Calculated properties

CsCl-type IrAl(110) capped with a thin melt-quenched Al₂O₃ layer, layer of 49 atoms per nm², mean of 2 samples, 101 Å² surface cell / PBEsol with spin–orbit coupling + Boltzmann transport (remark: the same calculation in r2SCAN missed its lab check on pure metals; a learned potential made the layer; a wider cell would probably scatter more) / diffuseness 1 - p of electron scattering (share of drift momentum lost, 0 if specular) 0.372 / added resistivity times thickness per surface of a thick film (averaged over current directions) 16.13 μΩ cm nm / added resistivity times thickness per surface of a thick film (current along [001]) 12.08 μΩ cm nm / added resistivity times thickness per surface of a thick film (current along [1-10]) 20.05 μΩ cm nm
β-Si₃N₄(0001) slab terminated by 6.0 NH₂ and 6.0 NH per square nanometer of surface, surface N atom (bonded to H and Si, and to Zr of the adsorbate; accepting an H bond from N; 0.1 Å above the adsorbate-free surface's top heavy atom) beside the adsorbed product of the step N-Zr(NMe2)3* + NH3 → N-Zr(NH2)(NMe2)2* + HNMe2 (earlier: Zr(NMe2)4 binds at N-H and loses NMe2 as HNMe2), coverage 0.67 per nm² / r2SCAN on r2SCAN+rVV10 geometries (remark: the product may have lower forms) / Bader charge of N (ground state) -1.81 e / Bader charge of N (with the core hole, counting its charge) -1.49 e
gaseous CaMe2, name: dimethylcalcium / ωB97M-V//ωB97X-D3(BJ) / change in the cation's energy on relaxing from the neutral's geometry -0.43 eV / change in the anion's energy on relaxing from the neutral's geometry -0.10 eV
HNMe2 adsorbed on amorphous Si2N2O with 1.7 NH2, 3.4 OH and 3.4 NH per nm², coverage 0.85 per nm², intact / rev-vdW-DF2//r2SCAN+rVV10 (remark: not checked against measurements; one small patch, and a learned potential made the glass; the surface is metastable, as it has a lower form) / adsorption energy (negative if bound) -0.75 eV
V₂CAs MAX phase, r2SCAN structure / r²SCAN / ballistic conductance per area (across the (0001) plane) 0.776 ×10¹⁵ S/m² / ballistic conductance per area (across the (10-10) plane) 0.595 ×10¹⁵ S/m² / ballistic conductance per area (across the (11-20) plane) 0.594 ×10¹⁵ S/m² / ballistic conductance per area (across the (10-11) plane) 0.603 ×10¹⁵ S/m²
elementary step CH₃N(CH)CH₂* → CH₃NCH₂* + CH* on RhAl(110) with mixed Al/Rh termination / rev-vdW-DF2 / C-N distance in the transition state (breaking bond) 2.17 Å / magnitude of the transition state's imaginary frequency (rigid slab) 261 cm-1 / net Bader charge on the adsorbate in the transition state -1.12 e / zero-point correction to the forward barrier -0.14 eV
O vacancy with added 2 F near the interface of amorphous Al2O3 on β-Ga2O3(-201), 1.1 Å into the amorphous Al2O3 from interface 1 / HSE (remark: one site in one model) / net spin moment (charge state 0) 0.00 μB
MoO₂Cl on Si-precovered Mo(110) (16.9 Si/nm²), 1.12 nm² cell / optB88-vdW//rev-vdW-DF2 (remark: the same calculation in rev-vdW-DF2 missed its lab check on clean surfaces) / adsorption energy (negative if bound) -3.81 eV
single-layer GeS with the SnS-type structure, at -4% biaxial strain, uniform polarization reversal at fixed lattice / r2SCAN+rVV10 (remark: not checked against measurements; the gap closes away from the polar form, so it's sensitive to the k-mesh) / switching barrier 491.72 meV per 4-atom cell
amorphous In-Ga-Zn-O (In:Ga:Zn = 3:1:2), In atom (with a share of the trapped electrons; neighbours O at 2.15, 2.16, 2.22 and 2.31 Å; nearest metal In at 2.82 Å; 2.38 Å from the defect) at interstitial H (charge -1; as a hydroxyl; nearest metals Zn at 2.3 Å, In at 2.4 Å, In at 2.7 Å, In at 2.8 Å and In at 3.0 Å) / r2SCAN ΔSCF (remark: not checked against measurements; a learned potential made the glass; metals trap two of the electrons, and in HSE06 such forms are almost never as stable as charge +1; includes a lasting rearrangement of the glass; without the cell's charged background, about 0.2 eV higher per unit of positive charge) / core-level In 3d binding-energy shift (relative to its element's mean in the defect-free film) -0.03 eV
the aqueous cleavage of the In-As bond of InCl2(H2O)-AsH2 (a cluster model of InAs) by H3PO4, 3 further explicit waters, etchant at 1 mol/L, a path on which the metal first binds the new group / ωB97M-V/C-PCM//B3LYP-D4 (remark: this method missed its lab check; includes the metal's uptake of water; the metal may hold too few waters) / Gibbs energy of the reactant complex relative to the separated reactants (25 °C) 15.6 kJ/mol / Gibbs energy of the first transition state relative to the separated reactants (In-O forms, 25 °C) 18.6 kJ/mol / Gibbs energy of the first intermediate relative to the separated reactants (with the bond whole and a new group other than water on the metal, 25 °C) 4.0 kJ/mol / Gibbs energy of the second transition state relative to the separated reactants (H transfer, 25 °C) 77.5 kJ/mol / Gibbs energy of the second intermediate relative to the separated reactants (with the bond whole and a new group other than water on the metal, 25 °C) 4.2 kJ/mol / Gibbs energy of the third transition state relative to the separated reactants (In-As breaks, 25 °C) 25.1 kJ/mol
clean Ru(0001) surface, reaction Hf(OtBu)4 → Hf(OtBu)3* + OtBu* (Hf(OtBu)4 = tetrakis(tert-butoxo)hafnium) at a full inhibitor layer of ethanol (bound by EtOH → C2H5O* + ½ H2; 5.7 per nm²), 1.57 nm² cell, gas at 10 Pa / transition-state theory on optB88-vdW//r2SCAN+rVV10 (remark: not checked against measurements; from a constrained structure, not a true saddle; the inhibitors move aside, over an unknown barrier; with estimated vibrations) / log10 of the rate constant of the reaction from the adsorbed state in s⁻¹ (250 °C) -24.2
amorphous In-Ga-Zn oxide (In:Ga:Zn = 1:4:1), O atom (bonded to 1 In and 2 Ga; 3.13 Å from the defect) at an O vacancy holding two H (charge +2; as one H on metal and a hydroxyl; the missing O was bonded to 3 Ga; nearest metals Ga at 1.8 Å, Ga at 2.4 Å, Ga at 2.8 Å, Ga at 2.9 Å and Ga at 3.1 Å) / r²SCAN (remark: such values missed their lab check; a learned potential made the glass) / quadrupole coupling C_Q of ¹⁷O 5.17 MHz / field-gradient asymmetry η 0.78
the aqueous conversion of [Ni(C3H2O4)2(H2O)2]²⁻ (octahedral, triplet, ligand bound by 4 carboxyl O) to [Ni(C3H2O4)2(H2O)3]²⁻ (octahedral, triplet, ligand bound by 3 carboxyl O), balanced by liquid water; ligand, in any protonation state: malonate / ωB97M-V/SMD//B3LYP-D4 with no outer waters (remark: not checked against measurements) / standard Gibbs energy change at 25 °C 24.0 kJ/mol
O substituting for S in free-standing monolayer 1T-HfS₂ / r2SCAN+rVV10 with spin–orbit coupling (remark: such values missed their lab check) / transition level above valence band (+2/0) -0.86 eV / transition level below conduction band (+2/0) 2.43 eV / transition level relative to the vacuum level (+2/0) -7.50 eV
amorphous oxide of In and Ga in the atomic ratio 2:1, O atom (bonded to 3 In and 1 Ga; 2.75 Å from the defect) at an O vacancy (charge +2; the missing O was bonded to 2 In and 2 Ga; nearest metals Ga at 2.2 Å, In at 2.6 Å, In at 2.7 Å, Ga at 2.7 Å and Ga at 3.4 Å) / r²SCAN (remark: not checked against measurements; a learned potential made the glass; without the cell's charged background, about 0.2 eV higher per unit of positive charge; with the core hole its sign may differ) / initial-state O 1s binding-energy shift (relative to its element's mean in the defect-free film) 0.35 eV / initial-state O 1s binding-energy shift (relative to the same atom without the defect) 0.29 eV